r2SCAN+rVV10 run on Sr3As14 (No. 14) finished: electron occupation of the 4s subshell per arsenic atom = 1.7, barycentre of the filled part of the As 4s band referenced to the valence band edge Ev = -10.26 eV, electron occupation of the 4p subshell per arsenic atom = 3.5, barycentre of the filled part of the As 4p band referenced to the valence band edge Ev = -2.80 eV
DFT-r2SCAN run on ordered Cd0.75Zn0.25O (No. 31) finished: electron occupation of the 4d subshell per cadmium atom = 9.9, barycentre of the filled part of the Cd 4d band referenced to the valence band edge Ev = -6.70 eV, electron occupation of the 3d subshell per zinc atom = 9.9, barycentre of the filled part of the Zn 3d band referenced to the valence band edge Ev = -4.30 eV, electron occupation of the 2p subshell per oxygen atom = 5.3, barycentre of the filled part of the O 2p band referenced to the valence band edge Ev = -2.25 eV
DFT-r2SCAN run on In9Cu2Ca (No. 141) finished: electron occupation of the 3d subshell per copper atom = 9.7, centroid of the occupied Cu 3d PDOS (EF = 0) = -3.17 eV, electron occupation of the 5s subshell per indium atom = 1.2, centroid of the occupied In 5s PDOS (EF = 0) = -5.26 eV, electron occupation of the 5p subshell per indium atom = 2.1, centroid of the occupied In 5p PDOS (EF = 0) = -3.36 eV
r2SCAN+U+rVV10 run on CrCs5Cl8 (No. 65) finished: electron occupation of the 5p subshell per cesium atom = 6.0, barycentre of the filled part of the Cs 5p band referenced to the valence band edge Ev = -6.21 eV, electron occupation of the 3d subshell per chromium atom = 4.4, barycentre of the filled part of the Cr 3d band referenced to the valence band edge Ev = -1.68 eV, electron occupation of the 3p subshell per chlorine atom = 5.7, barycentre of the filled part of the Cl 3p band referenced to the valence band edge Ev = -0.96 eV
DFT-r2SCAN run on ZnRh2Zr3 (No. 123) finished: electron occupation of the 4d subshell per zirconium atom = 3.1, centroid of the occupied Zr 4d PDOS (EF = 0) = -2.59 eV, electron occupation of the 4d subshell per rhodium atom = 8.3, centroid of the occupied Rh 4d PDOS (EF = 0) = -3.23 eV, electron occupation of the 3d subshell per zinc atom = 9.9, centroid of the occupied Zn 3d PDOS (EF = 0) = -7.49 eV
DFT-r2SCAN run on K2MoO6Se (No. 14) finished: electron occupation of the 3p subshell per potassium atom = 6.0, barycentre of the filled part of the K 3p band referenced to the valence band edge Ev = -11.31 eV, electron occupation of the 4d subshell per molybdenum atom = 3.4, barycentre of the filled part of the Mo 4d band referenced to the valence band edge Ev = -3.78 eV, electron occupation of the 4p subshell per selenium atom = 2.1, barycentre of the filled part of the Se 4p band referenced to the valence band edge Ev = -4.37 eV
r2SCAN+rVV10 run on LaIBrF (R3m) finished: electron occupation of the 4p subshell per bromine atom = 5.3, barycentre of the filled part of the Br 4p band referenced to the valence band edge Ev = -1.94 eV, electron occupation of the 2p subshell per fluorine atom = 5.5, barycentre of the filled part of the F 2p band referenced to the valence band edge Ev = -5.05 eV
DFT-r2SCAN run on BaRb2P2O6 (No. 12) finished: electron occupation of the 2p subshell per oxygen atom = 5.1, barycentre of the filled part of the O 2p band referenced to the valence band edge Ev = -2.64 eV
r2SCAN+rVV10 run on Cd4KSbP2 (No. 166) finished: electron occupation of the 3p subshell per potassium atom = 6.0, barycentre of the filled part of the K 3p band referenced to the valence band edge Ev = -14.82 eV, electron occupation of the 4d subshell per cadmium atom = 10, barycentre of the filled part of the Cd 4d band referenced to the valence band edge Ev = -9.36 eV, electron occupation of the 5s subshell per antimony atom = 1.8, barycentre of the filled part of the Sb 5s band referenced to the valence band edge Ev = -9.65 eV
r2SCAN+rVV10 run on C7H11N3O3 (No. 2) finished: electron occupation of the 2p subshell per carbon atom = 2.5, barycentre of the filled part of the C 2p band referenced to the valence band edge Ev = -6.05 eV, electron occupation of the 1s subshell per hydrogen atom = 0.5, barycentre of the filled part of the H 1s band referenced to the valence band edge Ev = -6.96 eV, electron occupation of the 2p subshell per oxygen atom = 5.0, barycentre of the filled part of the O 2p band referenced to the valence band edge Ev = -4.36 eV
r2SCAN+rVV10 run on (C4H6O2N2)(C4H4O4) (No. 2) finished: electron occupation of the 2p subshell per carbon atom = 2.4, barycentre of the filled part of the C 2p band referenced to the valence band edge Ev = -5.21 eV, electron occupation of the 1s subshell per hydrogen atom = 0.6, barycentre of the filled part of the H 1s band referenced to the valence band edge Ev = -5.74 eV, electron occupation of the 2p subshell per oxygen atom = 4.7, barycentre of the filled part of the O 2p band referenced to the valence band edge Ev = -3.23 eV
DFT-r2SCAN run on LaAg2Cs3F9 (No. 164) finished: electron occupation of the 4f subshell per lanthanum atom = 0.2, centroid of the occupied La 4f PDOS (EF = 0) = -3.84 eV, electron occupation of the 2p subshell per fluorine atom = 5.7, centroid of the occupied F 2p PDOS (EF = 0) = -3.88 eV
r2SCAN+rVV10 run on C6H10O (P212121) finished: electron occupation of the 2p subshell per carbon atom = 2.9, barycentre of the filled part of the C 2p band referenced to the valence band edge Ev = -4.63 eV, electron occupation of the 1s subshell per hydrogen atom = 0.7, barycentre of the filled part of the H 1s band referenced to the valence band edge Ev = -4.78 eV, electron occupation of the 2p subshell per oxygen atom = 4.6, barycentre of the filled part of the O 2p band referenced to the valence band edge Ev = -3.35 eV
r2SCAN+U+rVV10 run on ScCuTlBr6 (No. 5) finished: electron occupation of the 4p subshell per bromine atom = 5.4, barycentre of the filled part of the Br 4p band referenced to the valence band edge Ev = -1.93 eV
DFT-r2SCAN run on Ga5Au (No. 12) finished: electron occupation of the 5d subshell per gold atom = 9.4, centroid of the occupied Au 5d PDOS (EF = 0) = -6.00 eV, electron occupation of the 4s subshell per gallium atom = 1.2, centroid of the occupied Ga 4s PDOS (EF = 0) = -6.00 eV, electron occupation of the 4p subshell per gallium atom = 1.9, centroid of the occupied Ga 4p PDOS (EF = 0) = -4.35 eV
DFT-r2SCAN run on CuRhNi14 (No. 38) finished: electron occupation of the 3d subshell per nickel atom = 8.8, centroid of the occupied Ni 3d PDOS (EF = 0) = -2.29 eV, electron occupation of the 4d subshell per rhodium atom = 8.4, centroid of the occupied Rh 4d PDOS (EF = 0) = -3.25 eV, electron occupation of the 3d subshell per copper atom = 9.7, centroid of the occupied Cu 3d PDOS (EF = 0) = -3.13 eV
DFT-r2SCAN run on AlCu2LaSi (No. 129) finished: electron occupation of the 5d subshell per lanthanum atom = 2.4, centroid of the occupied La 5d PDOS (EF = 0) = -2.39 eV, electron occupation of the 4f subshell per lanthanum atom = 0.2, centroid of the occupied La 4f PDOS (EF = 0) = -1.90 eV, electron occupation of the 3d subshell per copper atom = 9.7, centroid of the occupied Cu 3d PDOS (EF = 0) = -3.44 eV
r2SCAN+U run on PdNiLa2O6 (No. 14) finished: electron occupation of the 4d subshell per palladium atom = 7.9, barycentre of the filled part of the Pd 4d band referenced to the valence band edge Ev = -3.63 eV, electron occupation of the 2p subshell per oxygen atom = 4.9, barycentre of the filled part of the O 2p band referenced to the valence band edge Ev = -2.47 eV
DFT-r2SCAN run on ZnZr3Hf3Sb2 (No. 189) finished: electron occupation of the 5s subshell per antimony atom = 1.4, centroid of the occupied Sb 5s PDOS (EF = 0) = -10.30 eV, electron occupation of the 5p subshell per antimony atom = 3.6, centroid of the occupied Sb 5p PDOS (EF = 0) = -3.65 eV
DFT-r2SCAN run on Hf2ZrPd4Sb4 (Pm) finished: electron occupation of the 5d subshell per hafnium atom = 3.0, centroid of the occupied Hf 5d PDOS (EF = 0) = -2.80 eV, electron occupation of the 4d subshell per zirconium atom = 3.1, centroid of the occupied Zr 4d PDOS (EF = 0) = -2.57 eV, electron occupation of the 4d subshell per palladium atom = 9.3, centroid of the occupied Pd 4d PDOS (EF = 0) = -3.72 eV
DFT-r2SCAN run on GaRuMo6 (No. 200) finished: electron occupation of the 4p subshell per gallium atom = 2.3, centroid of the occupied Ga 4p PDOS (EF = 0) = -3.58 eV
DFT-r2SCAN run on KMoO6As (No. 62) finished: electron occupation of the 3p subshell per potassium atom = 6.0, barycentre of the filled part of the K 3p band referenced to the valence band edge Ev = -10.68 eV, electron occupation of the 4d subshell per molybdenum atom = 3.4, barycentre of the filled part of the Mo 4d band referenced to the valence band edge Ev = -3.91 eV, electron occupation of the 4s subshell per arsenic atom = 0.5, barycentre of the filled part of the As 4s band referenced to the valence band edge Ev = -8.41 eV
r2SCAN+rVV10 run on Ac2Tl3SbTe6 (No. 12) finished: electron occupation of the 6s subshell per thallium atom = 1.9, barycentre of the filled part of the Tl 6s band referenced to the valence band edge Ev = -4.78 eV, electron occupation of the 6p subshell per thallium atom = 1.1, electron occupation of the 6d subshell per actinium atom = 1.9, electron occupation of the 5f subshell per actinium atom = 0.4, barycentre of the filled part of the Ac 5f band referenced to the valence band edge Ev = -3.10 eV
DFT-r2SCAN run on CrMnNiGa (F-43m) finished: electron occupation of the 4s subshell per gallium atom = 1.3, centroid of the occupied Ga 4s PDOS (EF = 0) = -7.63 eV, electron occupation of the 4p subshell per gallium atom = 2.8, centroid of the occupied Ga 4p PDOS (EF = 0) = -3.84 eV